DFT results

Within r2SCAN molecular dynamics, the recoil ejection of GeF from the surface of F/Ge(100) at a coverage of 12.5 nm⁻² (substrate initially bare with p(2×2) buckled dimers) (GeF kicked collectively along the outward normal, 2 Ge–Ge + 2 Ge–F bonds to the surface, Ge depth 1.73 Å below the top atom, cell area 1.28 nm², 0 K) (remark: this method missed its lab check on differences between elements' cohesive energies; the threshold for a recoil of one of its atoms alone could be quite different) is found to have a recoil energy at the ejection threshold of 5.46 eV and a recoil threshold in units of the frozen-atom removal energy of 1.06.
The recoil ejection of WCl from the surface of surface obtained by adding 10.6 Cl atoms per nm² to bare W(110) (WCl recoiling as a unit along the outward normal, bound to the surface by 10 W–W bonds, its W initially 2.38 Å below the uppermost atom, 0.85 nm² supercell at 0 K) was studied in r2SCAN molecular dynamics (remark: this method missed its lab check on differences between elements' cohesive energies; it passes close to another atom; the threshold for a recoil of one of its atoms alone could be quite different), where its recoil energy at the ejection threshold equals 10.6 eV and its recoil threshold in units of the frozen-atom removal energy equals 1.26.
The recoil ejection of HfF from the surface of initially bare amorphous HfO2 surface with O replaced by 2 F (7.5 per nm²) (outward normal recoil direction for the entire HfF unit, held by 1 Hf-O and 5 Hf-F bonds to the surface, Hf 2.21 Å below the uppermost atom, 1.19 nm² slab at 0 K) was studied in r2SCAN molecular dynamics (remark: not checked against measurements; it probably comes clear as an ion, and the cost of making it neutral is counted; may be off, as the trajectory didn't conserve energy well; a learned potential made the glass; the threshold for a recoil of one of its atoms alone could be quite different), where its ejection threshold energy, Hf leaving as HfF5 equals 14.8 eV.
The recoil ejection of SiCl from the surface of (100) face of Si0.5Ge0.5, 2×1 reconstructed and covered with one hydrogen per dimer atom, after gaining 0.8 HCl units per square nanometer (SiCl kicked collectively along the outward normal, 1 Si–Si + 2 Si–Ge bonds to the surface, Si depth 1.93 Å below the top atom, cell area 1.22 nm², 0 K) was studied in r2SCAN molecular dynamics (remark: not checked against measurements; a weaker kick sends it skimming sideways, and might free it in the end; the threshold for a recoil of one of its atoms alone could be quite different), where its recoil energy at the ejection threshold equals 8.53 eV and its recoil threshold in units of the frozen-atom removal energy equals 1.41.
The recoil ejection of O from the surface of Ir(111), with a quarter layer of O in fcc hollows (2×2) (kick along the outward normal to the O atom, which has 3 O-Ir bonds to the surface and is outermost, 1.02 nm² cell at 0 K) was studied in r2SCAN molecular dynamics (remark: this method missed its lab check on differences between elements' cohesive energies), where its recoil energy at the ejection threshold equals 4.83 eV and its recoil threshold in units of the frozen-atom removal energy equals 1.01.
Within r2SCAN molecular dynamics, the recoil ejection of Si from the surface of bare β-Si3N4(10-10) (kick along the outward normal to the Si atom, which has 4 Si-N bonds to the surface and lies 0.55 Å below the highest atom, 1.32 nm² cell at 0 K) (remark: not checked against measurements) is found to have a recoil energy at the ejection threshold of 14.8 eV and a recoil threshold in units of the frozen-atom removal energy of 1.10.